Simulation summary

SnFe$_{2}$PbO$_{6}$ (R3, no. 146), -2.4% uniaxial strain along [0001], other dimensions held by PBE+U => net spin moment 0.00 μ_B/atom
VBiO$_{4}$ (Cmmm, no. 65) by SevenNet-l3i5 (machine-learned potential) => wavenumber of the lowest-lying optical phonon at the Brillouin zone centre (negative if imaginary) 79.31 cm-1
WSiC$_{2}$ (P6$_{3}$mc, no. 186) by PBEsol => mean atomic volume 11.5 Å^3/atom
SnO, sheet, +2.4% uniaxial strain in its plane, at right angles to a shortest lattice vector, other dimensions held by RPBE => calculated E$_{g}$^dir 2.753 eV